DFT results

Formula	Space group	System	Method	Remark	Mean electron effective mass [electron masses]
tetragonal In7P5As2	No. 119	-	DFT-PBEsol	doubtful: the gap is so narrow that the bands may be inverted	0.02
monoclinic C20H12F2N4O4	No. 9	-	rVV10	doubtful: the cells may differ in a second way, such as a distortion that only some of them made, so their differences needn't come from the stated change	5.09
orthorhombic Ga2CaSe2Te2	No. 66	+3.6% (001) biaxial strain, out-of-plane dimension fixed	hybrid DFT (HSE06)	-	0.37
orthorhombic Au2KAs	No. 63	-	DFT (r2SCAN)	-	0.20